Crystal  Symmetry  Method  Remark  ΔEf [eV/atom]
MgAg5P  P4/mmm  GGA-PBEsol  -  -0.02
NiPdCo6  Pmm2, #25  SCAN  doubtful: it includes the strain energy of another functional's geometry  0.01
Mn3Al2Si  Cmmm  GGA-PBEsol  -  -0.30
In3AgSb2Se2  P-4m2, #115  GGA-PBEsol  -  -0.19
IrCo3Ag3Cu  P-4m2  LAK  doubtful: it includes the strain energy of another functional's geometry  0.46
CaAg2Br4  C2/m, #12  r²SCAN  -  -1.33
IrFe2Mn3Si6  C2/m, #12  r²SCAN+rVV10  -  -0.30
Cd2GaFe3  P4/mmm, #123  GGA-PBEsol  -  0.20
RuSrTeO6  P312, #149  MACE-MPA-0+D3(BJ) (machine-learned potential)  -  -1.76
In6Ni3Gd  Pmmn, #59  PBE+U  -  -0.26
Ga3V2Ti  Cmmm, #65  r²SCAN+D3(BJ)  -  -0.38
Bi3S4  R-3m, #166  rVV10  -  -0.41
Co2Sc2Ge3  Cmcm, #63  r²SCAN+rVV10  doubtful: it includes the strain energy of another functional's geometry  -0.59
InNbTaSi  P-3m1, #164  GGA-PBEsol  -  -0.01
SnHgGePAs  Pm, #6  RPA@r²SCAN  -  0.03
BeSnPbSe3  P2_1/m, #11  GGA-PBEsol  -  -0.49
SnCdBe4S6  P2/m, #10  MS-PBEl  doubtful: it includes the strain energy of another functional's geometry  -0.35
BeCu2SnSe4  Ama2  GGA-PBEsol  doubtful: it relaxed to a cell whose proportions differ from the given one's by over 8%  -0.32
ZnSn2MgTe4  P2/m, #10  GGA-PBEsol  -  -0.36
Sr4N2HBr  R-3m  LAK  doubtful: it includes the strain energy of another functional's geometry  -1.14
Ba2Si3Ge  Imm2  DFT-LDA  doubtful: it includes the strain energy of another functional's geometry  -0.43
Ga5Y4La  P4/mmm, #123  r²SCAN  -  -0.67
Fe4TaHf  P-3m1, #164  r²SCAN  -  -0.16
Y2Cr2B3  C2/m  GGA-PBEsol  -  -0.11